crystal	space group	case	functional	DOS within ~0.4 eV of EF [states/eV per atom]
Y5Zn2Bi intermetallic	I4/mcm, No. 140	neutral vacant Y site (12-fold site), supercell of 32 atoms	r2SCAN	0.788